C40 VSi2 (space group P6222), (0001) surface, 10.5 Å film; DFT-LDA; calculated E_gap: 0.00 eV [measured: bulk VSi2 (P6222): band gap 0 eV (a metal, no gap)]
YNi, (001) film, about 11 Å thick, with Si for the outermost Ni; PW91; workfunction: 2.92 eV
hexagonal diamond Sn(0001) surface, slab thickness 3.8 Å, H-passivated; r2SCAN+SOC; calculated minimum direct energy gap: 0.724 eV [measured: bulk Sn (α (gray tin), Fd-3m): band gap 0.0 eV (zero-gap)]
AlCu2InO4 (space group P-3m1), (11-20) surface, 7.8 Å film; HSEsol; calculated E_gap: 1.48 eV
cubic Ag2O, N_O, site fraction 1/8; r2SCAN meta-GGA; calculated width of the largest electronic gap close to EF: 0.201 eV; calculated E_LUMO − E_HOMO: 0.000 eV [measured: undoped Ag2O (Pn-3m): band gap 1.2 eV (approximate value)]
ordered In0.5Ga0.5Sb (space group P3m1); DFT (PBE); formation energy from the elements: -0.11 eV per atom
AlNaSi (space group P4/nmm), Ge_Si, site fraction 1/8; revTPSS; electronic DOS in a window of about ±0.4 eV centered on the Fermi energy: 0.144 states/eV per atom
ordered AlSe0.625S0.375 (space group Pm), Cd_Al (site 7 of 8), site fraction 1/16; DFT-LDA; calculated width of the largest electronic gap close to EF: 0.775 eV; calculated E_LUMO − E_HOMO: 0.000 eV
3R-MoS2 (space group R3m), sheet, 2 layers; PBE+D3(BJ) (remark: doubtful); average electron effective mass: 0.77 m_0
SnPbC2Si12 (space group R3m); SCAN (remark: doubtful: it includes the strain energy of another functional's geometry); ΔH_mix relative to SnCSi6 (R3m) and PbCSi6 (R3m): 0.533 meV/atom
CoRh(001) surface (space group C2/m), 11.8 Å slab; DFT (PBEsol); workfunction: 4.94 eV
GaAlLu2O6 (space group R3); DFT-LDA; hole effective mass mh* harmonically averaged over directions: 2.453 m_0